| Compound | Symmetry | Case | Functional | Remark | Result |
|---|---|---|---|---|---|
| Dy₂CuB₈O₁₆ | P2₁/c, monoclinic | neutral Cu vacancy, Cu-rich limit | DFT-r2SCAN | - | formation energy E_f 3.81 eV |
| Ba2ScO4 | I4/mmm | - | DFT-r2SCAN | - | Sc–O nearest-neighbor distance 2.09 Å; Ba–O nearest-neighbor distance 2.65 Å |
| PrNi5 | P6/mmm | (10-11) surface, ending in PrNi2 over Ni | DFT-r2SCAN | - | E_vac − E_F 3.32 eV |
| PtTe | R-3m, rhombohedral | neutral Te vacancy, Te-rich limit | r2SCAN+rVV10 | - | formation energy E_f 2.37 eV |
| tin(IV) sulfite | P2₁/c, monoclinic | Cu at an interstitial site | DFT-HSE06 | - | (+/2+) defect level above the top of the valence band 0.96 eV; (+/2+) defect level below the bottom of the conduction band 3.42 eV; (-/+) defect level above the top of the valence band 3.32 eV; (-/+) defect level below the bottom of the conduction band 1.05 eV |
| Ba₂TeSe₂ | I4/mmm, tetragonal | As atom occupying a Se lattice site, under the most favorable growth conditions for the defect | r2SCAN+rVV10 with HSE06 band edges | - | defect formation enthalpy with the Fermi energy at midgap 1.63 eV |
| Be₄Te₃Se | P-4m2, tetragonal | N atom occupying a Se lattice site, under the most favorable growth conditions for the defect | r2SCAN with HSE06 band edges | - | formation energy at the VBM for charge state 0 2.71 eV; formation energy at the VBM for charge state -1 2.81 eV |
| anatase titanium dioxide | - | pair made of a N atom occupying an O lattice site and an O vacancy | DFT-HSE06 | N_O–v_O(+1) is lower with its parts further apart; a level of N_O–v_O may be missing | pair binding energy for N_O⁻ + V_O²⁺ → (N_O-V_O)⁺ (positive = bound) 0.15 eV |
| Ag₂ZnSiSe₄ | I-4, tetragonal | Ag vacancy, 2c site at fractional coordinates (0, 0.5, 0.25), growth optimized for forming this defect | r2SCAN with HSE06 band edges | - | formation energy at the VBM for charge state 0 0.85 eV; formation energy at the VBM for charge state -1 0.95 eV |
| SrPtSb | P-6m2 | (10-11) surface, ending in Pt over Sr and, on the other side, ending in Sb over Sr | r2SCAN+rVV10 | - | average surface energy 0.91 J/m^2; average isotropic surface stress (positive = tensile) 0.4 N/m |
| Cu3Au-type Ni₃Sn | - | neutral Ni vacancy, Ni-rich limit | DFT-r2SCAN | - | E_f (unrelaxed) 1.09 eV; variation of the total magnetic moment 0.0 Bohr magnetons |
| CsCuUSe3 | Cmcm | (001) surface, ending in half a plane of CsCuSe over Se | r2SCAN+rVV10 | - | isotropic part of the surface stress tensor (positive for tension) 0.0 N/m |
| alpha-As2Te3 | C2/m | Sn on As's site, site 4i at 0.29 0 0.86 | DD-RSH-CAM | - | (0/+) defect level above the top of the valence band 0.35 eV; (0/+) defect level below the bottom of the conduction band 0.27 eV; (-/0) defect level above the top of the valence band 0.39 eV; (-/0) defect level below the bottom of the conduction band 0.24 eV |
| InGeTe₃ | R-3, rhombohedral | (0001) surface, terminated by 3 Te over Ge | r2SCAN+rVV10 | - | cleavage energy 18.1 meV/Å^2; isotropic part of the surface stress tensor (positive for tension) 0.0 N/m |
| BaSrTeSe | R3m, rhombohedral | (21-34) surface, terminated by BaSrTeSe over BaSrTeSe, from the bulk band edges | DFT-HSE06 | - | valence band maximum below the vacuum level 4.72 eV |
| Sc4Se3S2 | C2/m | (001) surface, ending in S over Sc | DFT-r2SCAN | - | outward relaxation of surface S atoms relative to the slab center 0.01 Å |
| Y2Se3 | Fddd | (103) surface, ending in Y2Se3 over Y2Se3, from the bulk band edges | r2SCAN+rVV10 | - | electron affinity 3.91 eV |
| Si2ON2 | Cmc21 | interstitial N | r2SCAN with HSE06 band edges | - | unpaired electron number in the q = +1 state 0.00; unpaired electron number in the q = 0 state 1; unpaired electron number in the q = -1 state 0.00; unpaired electron number in the q = -3 state 0.00 |
| TaVO₅ | P4/n, tetragonal | (100) surface, terminated by O over O and TaVO, from the bulk band edges | DFT-HSE06 | - | electron affinity 5.47 eV |
| Ag₃MgF₆ | P2₁/c, monoclinic | (001) surface, terminated by Ag over F | DFT-r2SCAN | - | computed surface band gap 0.30 eV |
| double perovskite Ba₂MgUO₆ | - | (100) surface, terminated by MgUO₄ over Ba₂O₂, from the bulk band edges | DFT-r2SCAN | - | valence band maximum below the vacuum level 4.83 eV |
| α-vanadium pentoxide | - | F atom occupying an O lattice site, 4e Wyckoff site, (x, y, z) = (0.25, 0.1, 0.49) | DD-RSH-CAM | - | 300 K emission peak width (FWHM) for capture of a CBM electron by the +1 charge state 0.82 eV |
| AlSiO₃ | P-31m, trigonal | H at an interstitial site, under the most favorable growth conditions for the defect | r2SCAN with HSE06 band edges | - | defect formation enthalpy with the Fermi energy at midgap 2.66 eV |
| Cu₂Nb₈O₂₁ | C2/m, monoclinic | (100) surface, terminated by Nb over 2 O | DFT-r2SCAN | - | surface formation energy 1.28 J/m^2 |